Simulation summary

## Ag2Cr3Se6Te (space group P-62m)
MACE-MPA-0 (machine-learned potential) results
highest zone-center phonon frequency of the computed cell: 302.5 cm^-1

## C15 CsBi2
PBEsol results
remark: doubtful
D(E) averaged from about 0.4 eV below to about 0.4 eV above E_F: 0.342 states/eV per atom

## B1 cadmium monoxide, (0 0 1) surface, 9.4 Å film
WC results
D(E) averaged from about 0.2 eV below to about 0.2 eV above E_F: 0.170 states/eV per atom

## zinc monoxide, (10-10) surface, 11.2 Å film
PBEsol results
surface energy γ: 1.0 J m⁻²

## ordered Cd0.5Zn0.5S (space group R3m), (11-20) surface, 4.0 Å film
PBEsol+D3(BJ) results
computed lowest direct bandgap: 2.360 eV

## rutile titanium(IV) oxide, (1 0 1) surface, 7.5 Å film
PBE results
mean nearest-neighbor separation: 1.860 Å
separation of the film's two opposite outermost atomic planes: 6.377 Å
closest atom–atom distance: 1.786 Å

## Al2In2BP5 (space group Cm)
r²SCAN results
formation energy from the elements: -0.4 eV per atom

## TiNbC2 (space group R-3m), molybdenum substitutional on titanium (Mo_Ti), 1 in 7
LAK results
D(E) averaged from about 0.4 eV below to about 0.4 eV above E_F: 0.314 states/eV per atom

## D022 tantalum trialuminide (space group I4/mmm), neutral missing tantalum atom (V_Ta), 36-atom cell
PBE results
mean radial displacement of the defect's first coordination shell (positive outward): -0.033 Å
largest host-atom relaxation distance: 0.133 Å

## MoP (space group P-6m2), (11-20) surface, 9.6 Å film
LDA results
D(E) averaged from about 0.2 eV below to about 0.2 eV above E_F: 0.925 states/eV per atom

## ordered Cs0.5Rb0.5Br (space group P4/mmm)
SevenNet-l3i5 (machine-learned potential) results
Voigt–Reuss–Hill shear modulus: 5.90 GPa
aggregate Young's modulus Y (VRH): 15.48 GPa
elastic stiffness coefficient c11: 29.91 GPa
elastic stiffness coefficient c12: 5.63 GPa
elastic stiffness coefficient c13: 5.86 GPa
elastic stiffness coefficient c33: 29.83 GPa

## ZrTiN2 (space group R-3m), (10-10) surface, 3.6 Å film
PBEsol results
D(E) averaged from about 0.2 eV below to about 0.2 eV above E_F: 0.716 states/eV per atom

## TiTa2NbC4 (space group P2/m), neutral missing niobium atom (V_Nb), 32-atom cell, from the pure elements
PET-OMAD-S (machine-learned potential) results
defect formation enthalpy ΔH_f: 5.3 eV

## B2 cobalt monoaluminide, nickel substitutional on cobalt (Ni_Co), 12.5% Ni
PBE results
remark: doubtful
D(E) averaged from about 0.4 eV below to about 0.4 eV above E_F: 0.497 states/eV per atom

## TaFePtNi (space group P4mm), Pd substituting for Pt, 25% Pd
PBE results
D(E) averaged from about 0.4 eV below to about 0.4 eV above E_F: 0.970 states/eV per atom
spin polarization near the Fermi level: -38.45 %
total spin magnetic moment of the cell: 13.25 μB
largest atomic spin magnetic moment: 2.881 μB

## C (space group Fd-3m), N substituting for C, 1 in 54
SevenNet-l3i5 (machine-learned potential) results
substitutional energy: 0.7 eV

## theta-aluminum(III) oxide, (0 0 1) surface, 21.9 Å film
PBE+D3(BJ) results
electron affinity χ: 3.9 eV
expt.: Al2O3 (amorphous): electron affinity = 3 eV

## Sr2ZnBi2 (space group Ibam)
vdW-DF results
D(E) averaged from about 0.4 eV below to about 0.4 eV above E_F: 0.113 states/eV per atom

## TaPtSe4 (space group P-3m1), phosphorus substitutional on selenium (P_Se) (next to 3 Pt), 1 in 16
PET-OMat-S (machine-learned potential) results
remark: doubtful: it includes the strain energy of another functional's geometry
substitutional energy: 0.7 eV

## Pd3P2S8 (space group P-3m1), sheet, 1 layer
vdW-DF results
valence band maximum below the vacuum level: 6.3 eV

## t-zirconium(IV) oxide, (1 0 0) surface, 5.4 Å film
PW91 results
valence band maximum below the vacuum level: 4.6 eV

## Mo4SeTe7 (space group Pm), neutral Te vacancy (site 6 of 7), 24-atom cell, from the pure elements
r²SCAN results
remark: doubtful: it includes the strain energy of another functional's geometry
defect formation enthalpy ΔH_f: 2.8 eV

## AuCu2Sn (space group Ama2), (100) surface, 6.7 Å film
SevenNet-l3i5 (machine-learned potential) results
surface energy γ: 0.7 J m⁻²

## stishovite (silicon(IV) oxide) (space group P42/mnm), (0 0 1) surface, 4.0 Å film
PBE results
electron affinity χ: 5.0 eV
expt.: SiO2 (amorphous): electron affinity = 0.9 eV (300 K, approximate)

## ordered GaAs0.75Sb0.25 (space group R3m), tellurium substitutional on arsenic (Te_As) (site 2 of 3), 1 in 12
PET-MAD-S 1.6 (machine-learned potential) results
substitutional energy: 0.4 eV

## BiAsSe2Te (space group R3m)
LDA results
electron effective mass m*: 0.11 m_0

## PbLi2Sn (space group Fm-3m), (1 1 0) surface, 9.9 Å film
WC results
remark: doubtful: it includes the strain energy of another functional's geometry
surface energy γ: 0.6 J m⁻²

## ordered NiSe0.5Te0.5 (space group R3m)
optB88-vdW results
D(E) averaged from about 0.2 eV below to about 0.2 eV above E_F: 0.717 states/eV per atom
Fermi velocity averaged over the Fermi surface: 4.499 10⁵ m/s

## rock-salt CsCl (space group Fm-3m), neutral Cl interstitial, 32-atom cell, Cs-rich
PET-OMat-S (machine-learned potential) results
defect formation enthalpy ΔH_f: 3.9 eV

## magnesium orthostannate (space group Pbam), (1 0 0) surface, 13.0 Å film
PBEsol+D3 results
computed lowest direct bandgap: 1.752 eV

## palladium, (1 1 0) surface, 5.6 Å film
PBE results
D(E) averaged from about 0.2 eV below to about 0.2 eV above E_F: 2.502 states/eV per atom

## Ba2PdO3 (space group Immm), (0 1 0) surface, 6.2 Å film
PET-OMat-S (machine-learned potential) results
surface energy γ: 0.9 J m⁻²